DFT results

* Al5BN6 in R3, +1% biaxial strain in the (0001) plane, other dimensions held: PBE0@PBE computed bandgap 6.21 eV
* Sn2PbSi5 in Cmm2, +1% biaxial strain in the (001) plane: GFN1-xTB (tight binding) mean atomic volume 25.8 Å^3/atom